First-principles data

HfC [P6_3mc] by revTPSS => calculated band gap 0.00 eV
TaSbO5 [I4mm] by r2SCAN+rVV10 => calculated band gap 2.36 eV
Sn3SSe5, sheet by WC => calculated band gap 0.82 eV
SnPtS4 [P2/m], at 1 GPa by HSE06@PBE => calculated band gap 1.06 eV